Task: estimate the Boltzmann equation in r2SCAN, with Ge's mass set to 118.7 result for MgGeP2 (I-42d) (temperature: 300, grain: 20, mass of: Ge, mass: 118.7).
Answer: mean lattice thermal conductivity in grains of 20 nm at 300 K by the Boltzmann equation in r2SCAN, with one element's mass changed 3.64 W/(m K)